DFT results

Crystal  Symmetry  System  Method  Relative change in the (0001) interplanar spacing [%]
SSe₂TeTi₂  P3m1  (0001)-plane biaxial strain: -1.5%  rev-vdW-DF2  0.721
MoSeTe  P3m1  (0001)-plane biaxial strain: +1.5%  rev-vdW-DF2  -0.767
NW  P6₃mc  (0001)-plane biaxial strain: +2%  r2SCAN  -1.433
Co₃Ge₄Ni  R3  (0001)-plane biaxial strain: -1.6%  PBEsol  1.369
HfTi3NbN5  R3m  -1% biaxial strain in the (0001) plane  PBE  0.825
IrO₄Pt  P3̄m1  (0001)-plane biaxial strain: +1.6%  PBE+D3(BJ)  -1.841
BiLiO₆Pb₂  R3  (0001)-plane biaxial strain: -1.5%  PBEsol  1.376
CoRh  P6̄m2  (0001)-plane biaxial strain: -1%  PBE  0.632
Ga2AlN3  P3m1  +2% biaxial strain in the (0001) plane  PBEsol  -0.813
NiAs-type TiAs  P63/mmc  -0.8% biaxial strain in the (0001) plane  r2SCAN  0.748
Mg2InGa3O8  R-3m  +0.8% biaxial strain in the (0001) plane  PBEsol  -0.506
AlBiSb₂Te₆  R3m  (0001)-plane biaxial strain: +2.4%  r²SCAN+D3(BJ)  -2.588
NbReS2Se2  P-6m2  +3% biaxial strain in the (0001) plane  r²SCAN+D3(BJ)  -0.523
SnO2  P63mc  +3% biaxial strain in the (0001) plane  PBE+D3(BJ)  -4.865
Gd₂PSe  R3̄m  (0001)-plane biaxial strain: +0.5%  PBEsol  -0.462
Mg2Zn3O5  R3m  +2.4% biaxial strain in the (0001) plane  PBEsol  -1.781
1T-HfS₂  P3̄m1  (0001)-plane biaxial strain: +1.6%  PBE+D3(BJ)  -0.636
ordered In₀.₇₅Ga₀.₂₅N  P3m1  (0001)-plane biaxial strain: +0.5%  PBEsol  -0.346
Al2SeS  P-6m2  +1.6% biaxial strain in the (0001) plane  PBE+D3(BJ)  -0.885
trigonal Se  P3221  +2% biaxial strain in the (0001) plane  PBE+D3(BJ)  -1.015
C₄HfTa₂W  R3m  (0001)-plane biaxial strain: -3%  r2SCAN  2.125
ordered Sn₀.₂₅Ge₀.₇₅  P3̄m1  (0001)-plane biaxial strain: -0.8%  PBEsol  0.390
LiNbS2  P-6m2  -0.5% biaxial strain in the (0001) plane  PBEsol  0.293
δ-MoN  P6₃mc  (0001)-plane biaxial strain: -1%  PBE  0.594
Ru4Ge3Si  R3  -0.75% biaxial strain in the (0001) plane  r2SCAN  0.448
Si₂TaTi  R3̄m  (0001)-plane biaxial strain: -2%  PBEsol  2.962
TiTa7Al2C6  P3m1  -1% biaxial strain in the (0001) plane  r2SCAN  0.719
ordered Mg₀.₅Zn₀.₅O  R3̄m  (0001)-plane biaxial strain: +0.75%  PBE  -0.426
ordered Mg₀.₂Zn₀.₈S  R3m  (0001)-plane biaxial strain: +2%  LDA  -1.340
CrHf₂N₅Nb₂  R3m  (0001)-plane biaxial strain: -1.5%  PBEsol  1.458
Hf4ZrC5  R-3m  +1% biaxial strain in the (0001) plane  PBE  -0.530
Ga2PSb  R3m  +1% biaxial strain in the (0001) plane  PBE  -0.422